Simulation summary

Calculations on a surface Hf atom (bonded to 4 O and 2 F, and to O of the adsorbate; 3.3 Å below the adsorbate-free surface's top heavy atom) beside intact adsorbed hexafluoroacetylacetone (enol) on amorphous HfO2 surface with F at an areal density of 6.7 atoms/nm² (surface coverage 0.84 nm⁻²) with HSE06 ΔSCF on r²SCAN+rVV10 geometries (remark: its lab check passed, but had no case like this; one small patch, and a learned potential made the glass; the surface is metastable, as it has a lower form; a bond of the surface opens; less sure for a transition metal in a compound) yield a Hf 4f7/2 BE shift from the substrate signal of 0.95 eV.